Simulation summary

rhombohedral Y2AlCo3 in R-3m, No. 166 by LDA → density of states within about 0.2 eV of the Fermi energy 0.925 states/eV per atom
tetragonal Ta5Cr3 in P4/mmm, No. 123 by PET-OMat-S (machine-learned potential) → Hill-averaged shear modulus G_H 58.02 GPa, modulus of elasticity (Hill average) 159.1 GPa, C11 328.6 GPa, C12 147.5 GPa, C13 145.5 GPa, C33 324.0 GPa
C5H12N2S in P21/c, at 1 GPa by HSE06+D3(BJ) (remark: without LO-TO splitting) → highest phonon wavenumber at q = 0 (without LO–TO splitting) 3406 cm^-1
orthorhombic BaSrPt2Pb6 in Amm2, No. 38 by HSE06 → volume per atom 29.5 Å³ per atom
orthorhombic Rh5Al3 in Cmmm, No. 65, +0.5% isotropic strain within the (001) plane by r2SCAN → cell parameter a 6.412 Å, b-axis lattice constant 8.333 Å, cell length c 4.074 Å, density ρ 9.085 g/cc, mean distance to the closest neighbouring atom 2.563 Å, shortest Al–X distance (X in the first shell) 2.495 Å
orthorhombic Cd2Hg3S2Te3 in Imm2, No. 44, at a pressure of 1.5 GPa by r2SCAN → cell parameter a 4.112 Å, b-axis lattice constant 5.791 Å, cell length c 20.89 Å, density ρ 8.503 g/cc, mean distance to the closest neighbouring atom 2.812 Å, shortest Hg–X distance (X in the first shell) 2.752 Å
Ti3AlN in Pm-3m, +1.5% biaxial strain in the (111) plane by PBEsol → volume per atom 13.8 Å³ per atom
monoclinic TiNi2Al5 in P2/m, No. 10 by LDA → ΔE_f -0.26 eV atom⁻¹
rhombohedral CaInAsSe in R3m, No. 160 by RPA@r2SCAN → ΔE_f -1.01 eV atom⁻¹
tetragonal CoPt2Zn in P4mm, No. 99 by HSE06 → ΔE_f -0.37 eV atom⁻¹
PbHg4S5 in P3m1 by PBEsol → volume per atom 27.0 Å³ per atom
tetragonal Mn2CoAuSb2 in P-4m2, No. 115 by PBEsol → density ρ 9.227 g/cc, mean distance to the closest neighbouring atom 2.543 Å, cell parameter a 4.153 Å, cell length c 6.357 Å, average distance from the Co site to its 8 nearest neighbors 2.511 Å
rhombohedral AgNi8In3 in R3m, No. 160, same cell size and shape as AgCu8In3 by PBEsol → magnetic moment 0.10 Bohr magnetons per atom
Pd5Li in Cmmm by r2SCAN → density of states within about 0.2 eV of the Fermi energy 1.082 states/eV per atom
zinc-blende cadmium(II) selenide by mBEEF → calculated energy gap 1.22 eV [measured: band gap 1.67 eV (zincblende)]
monoclinic Mn2PdNi3 in P2/m, No. 10 by PBEsol → density ρ 9.018 g/cc, mean distance to the closest neighbouring atom 2.463 Å, cell parameter a 4.243 Å, b-axis lattice constant 2.753 Å, cell length c 6.262 Å, β (conventional cell) 98.87 °
rhombohedral HfTa2CrC3 in R3m, No. 160 by PBEsol → magnetic moment 0.04 Bohr magnetons per atom
tetragonal CoIr3 in I4/mmm, No. 139, same cell size and shape as CoPt3 by r2SCAN → calculated energy gap 0.00 eV
hexagonal Sc3C2Ge in P6_3/mmc, No. 194, -0.75% isotropic strain within the (11-20) plane by MACE-MPA-0 (machine-learned potential) → volume per atom 15.3 Å³ per atom
trigonal PdGe4 in P3_121, No. 152 by LDA (remark: doubtful: the average over energy may be far from the value at the Fermi level itself, and can even change the other way) → density of states within about 0.4 eV of the Fermi energy 0.346 states/eV per atom
cubic TiVCo4 in F-43m, No. 216 by PBEsol → density of states within about 0.2 eV of the Fermi energy 1.710 states/eV per atom, spin polarization near the Fermi level -0.43 %, largest atomic spin magnetic moment 0.179 Bohr magnetons
trigonal LaLuSc2Se6 in P3m1, No. 156, uniaxial strain ∥ [1-100]: -4.5% by PBEsol → mean lateral strain ε_lat 3.099 %
rutile MoO2 in P42/mnm, -1.5% biaxial strain in the (110) plane by PBEsol → density of states within about 0.2 eV of the Fermi energy 0.820 states/eV per atom, spin polarization near the Fermi level 17.91 %, largest atomic spin magnetic moment 0.870 Bohr magnetons
monoclinic LiS8 in Cm, No. 8, at a pressure of 4.5 GPa by PBEsol → density of states within about 0.2 eV of the Fermi energy 0.186 states/eV per atom
tetragonal Y2TaNbSi2 in P-4m2, No. 115 by HSE03 (remark: without LO-TO splitting) → highest phonon wavenumber at q = 0 (without LO–TO splitting) 318 cm^-1
monoclinic RbVOI4 in C2/m, No. 12 by rev-vdW-DF2 → density of states within about 0.2 eV of the Fermi energy 0.562 states/eV per atom, spin polarization near the Fermi level 56.98 %, largest atomic spin magnetic moment 0.719 Bohr magnetons
trigonal TaTi2Si2C5 in P3m1, No. 156 by r2SCAN → incompressibility 192 GPa
monoclinic NiTaF6 in C2/m, No. 12, same cell size and shape as PdTaF6 by r2SCAN+rVV10 → mean distance to the closest neighbouring atom 1.949 Å, average distance from the Ni site to its 4 nearest neighbors 2.116 Å
Cu2Zn2F7 in C2/m by SevenNet-l3i5 (machine-learned potential) → ΔE_f -1.83 eV atom⁻¹
tetragonal AgMnZnAsTe4 in I-4, No. 82 by evGW0@r2SCAN → calculated energy gap 1.37 eV
NaAuSe in Cmcm by LDA (remark: doubtful: it relaxed to a cell whose proportions differ from the given one's by over 8%) → volume per atom 22.7 Å³ per atom
orthorhombic Pd5Zn3 in Cmmm, No. 65, (010) biaxial strain, ε_∥ = +3%, ε_⊥ = 0 by r2SCAN → density of states within about 0.2 eV of the Fermi energy 0.342 states/eV per atom, average in-plane stress (tensile positive) 8.981 GPa